SrHOCl in P63mc, #186, +1.5% (11-20) biaxial strain by MS-PBEl (remark: doubtful) → hole conductivity effective mass (directional harmonic mean) 2.364 m₀
C16H8N2 in P-1, at 4 GPa by r²SCAN+D3(BJ) → hole conductivity effective mass (directional harmonic mean) 1.688 m₀
RaAgSF in P4/nmm, #129, -1.5% uniaxial strain parallel to [001] by r2SCAN → hole conductivity effective mass (directional harmonic mean) 0.816 m₀, strain energy 0.707 meV per atom, applied uniaxial stress (σ > 0 for tension) -0.586 GPa
Zn2HgS2Te in I-4m2, #119, at 6 GPa by r2SCAN → hole conductivity effective mass (directional harmonic mean) 0.235 m₀
aluminum gallium lead bromide AlGaPbBr6 in R3, #146, -0.5% uniaxial strain parallel to [11-20] by r²SCAN+D3(BJ) → hole conductivity effective mass (directional harmonic mean) 1.188 m₀, strain energy 0.056 meV per atom, applied uniaxial stress (σ > 0 for tension) -0.069 GPa
C18H12N2Te2 in C2 by r²SCAN+D3(BJ) → hole conductivity effective mass (directional harmonic mean) 2.555 m₀
Cs2AgBiCl6 double perovskite in Fm-3m, #225, -2.25% (001) biaxial strain by r2SCAN → hole conductivity effective mass (directional harmonic mean) 0.387 m₀, strain energy 6.399 meV per atom, mean biaxial stress (tension positive) -1.433 GPa
Ga3Al2P4Sb in Imm2, #44 by SCAN (remark: doubtful) → hole conductivity effective mass (directional harmonic mean) 0.320 m₀